Calculated properties

(111) Heusler YAu2In surface, terminated by half a layer of In, with Au beneath / r2SCAN / tensile surface stress averaged over directions 0.9 N/m
(01-12) PbNiF6 surface (No. 148), F-terminated, with 2 F beneath / r2SCAN+U / outer atoms move out from slab middle (F) 0.00 Å
Sr2RhSbO6 (P21/c), (010) surface, ending in 2 O over Sr / r2SCAN / calculated gap at face 0.32 eV
gamma-bismuth triborate, Vac_B, on the 4e position, fractional coordinates 0.32, 0.66, 0.79 / r2SCAN with HSE06 band edges / unpaired electrons (charge +3) 0.00 / unpaired electrons (charge +1) 0.00 / unpaired electrons (charge 0) 1 / unpaired electrons (charge -1) 0.00 / unpaired electrons (charge -3) 0.00
YCuTeS (No. 14), Fe_Cu, in the growth regime where the defect forms most readily / r2SCAN with HSE06 band edges (remark: further charges may be stable) / formation energy with Fermi level in mid gap 0.85 eV
(103) Sc2Mg2Ag surface (No. 139), Ag-terminated, with Sc beneath / r2SCAN / work function 3.86 eV
SrGe2P2 (No. 105), hole self-trapping / r2SCAN (remark: no self-trapped carrier was found) / trapping energy 0.00 eV
BiZn2VO6 (P-1), Li on Zn's site, site 2i at 0.28 0.39 0.67, in the growth that favours it most / r2SCAN with HSE06 band edges / formation energy with Fermi level at valence band top (charge +1) 1.39 eV / formation energy with Fermi level at valence band top (charge 0) 1.59 eV / formation energy with Fermi level at valence band top (charge -1) 2.56 eV
(001) ordered Sr0.8Ca0.2O surface (No. 87), Sr4CaO5-terminated, with Sr4CaO5 beneath / r2SCAN / calculated gap at face 3.05 eV
Ag2MgGeO4 (No. 82), Li_Mg / HSE06 (remark: further charges may be stable) / transition level above valence band (0/-1) 0.62 eV / transition level below conduction band (0/-1) 1.36 eV
(041) TaNiS5 surface (No. 63), S-terminated, with S, NiS (out of NiS2), TaS, S and S beneath / r2SCAN+rVV10 / work function 6.22 eV
(010) sodium pyrosulfate surface (No. 2), O-terminated, with O and Na beneath, from the bulk band edges / HSE06 / electron affinity 1.56 eV